Benchmark for 3C-AlN

Lattice constant a
- calculated, PBE0: 4.365 Å
- calculated, PBEsol: 4.378 Å
- calculated, HSE06: 4.365 Å
- calculated, vdW-DF3-opt2: 4.386 Å
- calculated, LDA: 4.342 Å
- calculated, r²SCAN-L: 4.366 Å
- calculated, optB86b-vdW: 4.39 Å
- calculated, rev-vdW-DF2: 4.391 Å
- calculated, PBE: 4.403 Å
- calculated, B3LYP: 4.385 Å
- calculated, AM05: 4.379 Å
- calculated, r²SCAN+D4: 4.358 Å
- calculated, BLYP: 4.425 Å
- calculated, r²SCAN: 4.37 Å
- lab: 4.38 Å (zincblende, metastable polytype)
- lab: 4.37 Å (zincblende)

Electronic dielectric constant
- calculated, r²SCAN: 4.256
- calculated, r²SCAN shifted to the HSE06 gap: 4.03
- calculated, PW91: 4.584
- calculated, RPBE+D4: 4.583
- calculated, r²SCAN+D4: 4.243
- calculated, PBE+D3(BJ): 4.582
- calculated, PBE+D3: 4.555
- calculated, HSE06: 4.2
- calculated, PBE+D4: 4.574
- calculated, PBEsol+D3(BJ)-ATM: 4.618
- calculated, PBEsol+D3(BJ): 4.671
- calculated, LDA: 4.559
- calculated, PBE: 4.618
- calculated, PBEsol: 4.638
- lab: 4.2 (zinc blende)